Calculated properties

Within r2SCAN+D3(BJ), a 2D slab of I6Mg2V (P-31m) (2 monolayers) is found to have a magnetization M of 0.33 μB per atom. The point defect Bi_Cr⁰ in BiCrF6 (R-3) (supercell size: 32 atoms) was studied in HSE, where its calculated width of the largest electronic gap close to E_F equals 5.065 eV, its calculated HOMO-LUMO gap equals 5.065 eV, its cell spin magnetic moment equals 9 Bohr magnetons and its maximum atom-resolved spin moment equals 2.574 Bohr magnetons. the (101) AgEuFSe surface (P4/nmm) (t_film = 11.1 Å) was studied in HSE, where its maximum atom-resolved spin moment equals 6.870 Bohr magnetons. Within MS-PBEl, the (110) surface of NbCo2Al3 (P4/mmm) (4.0 Å film) is found to have a density of states within about 0.2 eV of the Fermi energy of 0.700 states/eV per atom. AsCd2P3Si2 (C2) was studied in r²SCAN, where its low-frequency dielectric constant equals 12.5. Within r2SCAN+rVV10, the point defect V_H⁰ in a sheet of BrHIY (36-atom cell, μ_i = μ_i(pure element)) is found to have an E_form of 1.13 eV. Within TM, the point defect Ca_La⁰ (site 1 of 4) in CaLa9Y2 (P4/mmm) (24-atom cell, μ_i = μ_i(pure element)) (remark: doubtful: it includes the strain energy of another functional's geometry) is found to have an E_form of -0.02 eV. the (110) CoMo4Nb5 surface (P4/mmm) (t_film = 6.8 Å) was studied in HSE, where its calculated band gap equals 0.00 eV. The point defect V_Pt⁰ in AlO4Pt (I4_1md) (24-atom cell, μ_i = μ_i(pure element)) was studied in GGA-PBEsol, where its E_form equals 7.91 eV. Within vdW-DF2, the (110) AuSbTe surface (C2/c) (t_film = 4.2 Å) is found to have a CBM depth below vacuum of 4.12 eV. Within GGA-PBEsol, the (100) F5K2Ti surface (Immm) (t_film = 9.9 Å) is found to have a surface energy per unit area of 0.46 J m⁻². Within HSE12s, the (010) surface of Ca3Mg2In3 (Immm) (9.8 Å film) is found to have a density of states within about 0.2 eV of the Fermi energy of 0.421 states/eV per atom. S substituting for B (7-fold site) in alpha-B (R-3m) (2.08% S) was studied in r²SCAN, where its cell parameter along the c axis equals 12.50 Å and its change in average atomic volume equals 4.003 %. the (010) GeSnTe3 surface (Ima2) (t_film = 6.3 Å) was studied in r²SCAN, where its density of states within about 0.2 eV of the Fermi energy equals 0.265 states/eV per atom. Within MACE-MPA-0 (machine-learned potential), the point defect V_C⁰ in C2GaNb4P (P-6m2) (32-atom cell, μ_i = μ_i(pure element)) is found to have an E_form of 1.78 eV. the (11-20) CoCu6Ni surface (R3m) (t_film = 3.7 Å) was studied in GGA-PBEsol, where its electron work function equals 4.49 eV.